Computed values

Compound; Symmetry; System; Functional; Remark; Result
Fe8Al2Si; C2/m; (100) surface, 15.0 Å film; hybrid DFT (HSE06); -; "near-Fermi-level density of states (DOS, window half-width ≈ 0.2 eV) 0.318 states/eV per atom; spin polarisation near the Fermi level -14.64 %; largest on-site spin moment 3.093 Bohr magnetons"
Hf5PtZn4; No. 123; (101) face, 12.9 Å thick layer; hybrid DFT (HSE06); -; near-Fermi-level density of states (DOS, window half-width ≈ 0.2 eV) 0.499 states/eV per atom
CaHg; -; (110)-oriented film, roughly 10 Å in thickness, outermost Hg sites occupied by Cd; WC; -; near-Fermi-level density of states (DOS, window half-width ≈ 0.2 eV) 0.767 states/eV per atom
Sr2PtSn6; No. 164; (0001) face, 18.0 Å thick layer; r²SCAN+SOC; doubtful: the cells may differ in a second way, such as a distortion that only some of them made, so their differences needn't come from the stated change; near-Fermi-level density of states (DOS, window half-width ≈ 0.2 eV) 0.553 states/eV per atom
HfTi2Ga2; No. 127; (100) face, 10.8 Å thick layer; DFT (r2SCAN); -; near-Fermi-level density of states (DOS, window half-width ≈ 0.2 eV) 1.093 states/eV per atom
NiAuIn2; No. 164; (11-20) face, 4.2 Å thick layer; DFT (r2SCAN); -; near-Fermi-level density of states (DOS, window half-width ≈ 0.2 eV) 0.603 states/eV per atom
LaHf2Ir2; No. 139; -; r²SCAN+SOC; -; near-Fermi-level density of states (DOS, window half-width ≈ 0.2 eV) 0.853 states/eV per atom
Ba2AuSe; No. 59; (010) face, 13.1 Å thick layer; HSEsol; -; near-Fermi-level density of states (DOS, window half-width ≈ 0.2 eV) 0.570 states/eV per atom
V2MoB4; No. 71; (100) face, 6.0 Å thick layer; DFT (r2SCAN); -; near-Fermi-level density of states (DOS, window half-width ≈ 0.2 eV) 0.494 states/eV per atom
CaCuAl; No. 139; -; optB86b-vdW; -; near-Fermi-level density of states (DOS, window half-width ≈ 0.2 eV) 0.364 states/eV per atom
Ta3Mo4; No. 166; (0001) face, 19.5 Å thick layer; DFT-PBEsol; -; near-Fermi-level density of states (DOS, window half-width ≈ 0.2 eV) 0.726 states/eV per atom
Na6CdGe2; No. 12; (010) face, 5.2 Å thick layer; DFT-PBEsol; -; near-Fermi-level density of states (DOS, window half-width ≈ 0.2 eV) 0.240 states/eV per atom
Co3Si; I4/mmm; (100) surface, 5.3 Å film; hybrid DFT (HSE06); -; "near-Fermi-level density of states (DOS, window half-width ≈ 0.2 eV) 0.230 states/eV per atom; spin polarisation near the Fermi level 66.49 %; largest on-site spin moment 1.804 Bohr magnetons"
FeB2; -; (10-10) film, about 10 Å thick, with Mn for the outermost Fe; r²SCAN+SOC; -; "near-Fermi-level density of states (DOS, window half-width ≈ 0.2 eV) 0.280 states/eV per atom; largest on-site spin moment 1.894 Bohr magnetons; largest absolute orbital contribution to an atom's magnetic moment 0.007 Bohr magnetons"
MnRu2As; No. 225; (110) face, 8.4 Å thick layer; hybrid DFT (HSE06); -; "near-Fermi-level density of states (DOS, window half-width ≈ 0.2 eV) 0.325 states/eV per atom; spin polarisation near the Fermi level 26.46 %; largest on-site spin moment 4.307 Bohr magnetons"
La8Zn; No. 139; (110) face, 22.6 Å thick layer; DFT (r2SCAN); -; near-Fermi-level density of states (DOS, window half-width ≈ 0.2 eV) 1.314 states/eV per atom
V4W3Mn; No. 123; (110) face, 8.5 Å thick layer; r²SCAN+rVV10; -; near-Fermi-level density of states (DOS, window half-width ≈ 0.2 eV) 0.785 states/eV per atom
PdSbF6; No. 225; (001) face, 4.2 Å thick layer; hybrid DFT (HSE06); doubtful: the cells may be in different spin or electronic states, so their differences needn't come from the stated change; near-Fermi-level density of states (DOS, window half-width ≈ 0.2 eV) 0.350 states/eV per atom
Y2ZrN3; No. 164; -; DFT (r2SCAN); -; near-Fermi-level density of states (DOS, window half-width ≈ 0.2 eV) 0.184 states/eV per atom
LaPt2PdSi2; P-3m1; (11-20) surface, 10.5 Å film; DFT-PBEsol; -; near-Fermi-level density of states (DOS, window half-width ≈ 0.2 eV) 0.491 states/eV per atom
Sc3IrGa2Al3; -; (10-10) film, about 12 Å thick (on the ordered crystal's own axes), with Si for the outermost Ga; BEEF-vdW; -; near-Fermi-level density of states (DOS, window half-width ≈ 0.2 eV) 0.503 states/eV per atom
YNiAl3; No. 62; (001) face, 10.6 Å thick layer; HSEsol; -; near-Fermi-level density of states (DOS, window half-width ≈ 0.2 eV) 0.370 states/eV per atom
CaYS2; No. 123; (110) face, 8.3 Å thick layer; DFT-PBEsol; -; near-Fermi-level density of states (DOS, window half-width ≈ 0.2 eV) 0.267 states/eV per atom
Y4AuCu2Zn; No. 166; (10-10) face, 4.3 Å thick layer; DFT-PBEsol; -; near-Fermi-level density of states (DOS, window half-width ≈ 0.2 eV) 1.203 states/eV per atom